TlTi3S6 in P-3m1
functional: r²SCAN
total magnetic moment per atom: 0.0 Bohr magnetons per atom

Gd2GaAsO7 in Imma
functional: r²SCAN
total magnetic moment per atom: 0.0 Bohr magnetons per atom

tetragonal Pb₃GeTe₄ in P4/mmm, #123
functional: r2SCAN+rVV10
total magnetic moment per atom: 0.0 Bohr magnetons per atom

CdAl12O19 in P63/mmc
functional: r2SCAN+rVV10
total magnetic moment per atom: 0.0 Bohr magnetons per atom